{"compound": "parallel bilayer of H-WTe2 on PtS2 with its upper layer shifted 5/12 of the cell's long diagonal from AbC CaC stacking", "system": "sites lettered from the bottom, anions in capitals, strained to a common lattice, AbC AbA is at 1/3", "method": "r2SCAN+rVV10", "remark": "not checked against measurements", "energy relative to AbC AbA stacking [meV per unit cell]": 7.67, "distance from the top atomic plane of the lower layer to the bottom atomic plane of the upper layer [Å]": 3.337, "electrostatic potential difference (vacuum above minus vacuum below) [mV]": 305.8}